{"formula": "Ag10YBa", "sg": "Pmmm, orthorhombic", "xc": "r2SCAN meta-GGA", "spectral extent of optical hyperbolicity [eV]": 0.00, "⟨ε2^inter⟩ (800–2500 nm)": 33}
{"formula": "CrIn2BaF8", "sg": "P-1, triclinic", "xc": "HSE06 hybrid DFT", "magnitude of the largest Cr magnetic moment within atomic spheres [μ_B]": 3.06}
{"formula": "Pd5LaSrGe2", "sg": "P4/mmm, tetragonal", "xc": "r2SCAN meta-GGA", "C11 [GPa]": 118, "C12 [GPa]": 70.7, "C13 [GPa]": 88.2, "C33 [GPa]": 119, "C44 [GPa]": 31.9, "C66 [GPa]": 22.1}
{"formula": "CuCaSi2", "sg": "Cmcm, orthorhombic", "xc": "r2SCAN meta-GGA", "electric field gradient (EFG) Vzz at calcium nuclei [×10²¹ V/m²]": 1.15, "η of the EFG at Ca": 0.93, "modulus of the calcium nuclear quadrupole coupling e²Qq/h [MHz]": 1.14, "highest Ca NQR frequency [MHz]": 0.221, "electric field gradient (EFG) Vzz at copper nuclei [×10²¹ V/m²]": -2.45, "η of the EFG at Cu": 0.44}
{"formula": "Ni5(PO4)4", "sg": "P-1", "xc": "r2SCAN+U", "bulk modulus B [GPa]": 80}
{"formula": "La4Sn2Si", "sg": "C2/m", "xc": "r2SCAN meta-GGA", "net magnetic moment μ [Bohr magnetons per atom]": 0.2}
{"formula": "PtCoY2Si4", "sg": "Amm2, orthorhombic", "xc": "r2SCAN meta-GGA", "average Bader volume of Y [Å³]": 14.9, "average Bader volume of Co [Å³]": 15.2, "average Bader volume of Pt [Å³]": 25.0, "average Bader volume of Si [Å³]": 16.6}
{"formula": "C26H34Cl2N6O4", "sg": "P-1, triclinic", "xc": "r2SCAN+rVV10", "heat of formation [eV/atom]": -0.3}
{"formula": "SnNiTmLi", "sg": "F-43m, cubic", "xc": "r2SCAN meta-GGA", "remark": "4f levels left out", "energy above the hull (EAH) [meV per atom]": 0.0, "D_calc [g/cm^3]": 8.76, "spin-orbit-corrected formation energy per atom [eV/atom]": -0.625}
{"formula": "AcH2", "sg": "Fm-3m", "xc": "r2SCAN meta-GGA", "ε″ (interband, 3 eV)": 2.6, "ε″ (interband, 5 eV)": 2.8}
{"formula": "HfBa2Se4", "sg": "I4/mmm, tetragonal", "xc": "r2SCAN+rVV10", "effective mass of electrons [mₑ]": 0.25}
{"formula": "V2(SO4)3", "sg": "C2/c", "xc": "r2SCAN+U", "local magnetic moment on V [μ_B]": 1.55}